- monoclinic InPd2F8 [C2/m], uniaxial strain ε = -1% along [010]: HISS calculated band gap 0.00 eV
- monoclinic ScLaGeO5 [C2/c]: HSE06 hybrid DFT calculated band gap 5.68 eV